Computed values

W<sub>2</sub>Mo in P-3m1
functional: r2SCAN meta-GGA
volume: 15.8 Å³ per atom